First-principles data

PET-MAD-S 1.6 (machine-learned potential) gives Hg₄SSe₃ (Pm, monoclinic) a formation energy of -0.25 eV per atom. PBEsol gives LaCuOS (lanthanum copper oxysulfide) (P4/nmm, tetragonal) (at 5 GPa) a static dielectric constant of 18.4. HSE06 gives CaAl₂O₄ (monocalcium aluminate) (Cmcm, orthorhombic) a theoretical band gap of 6.27 eV. r2SCAN+D3(BJ) gives Ga2TeS (C2/m) a hole mass (harmonic mean over directions) of 0.342 m_e and a highest zone-centre vibration of the computed cell of 336.3 cm⁻¹.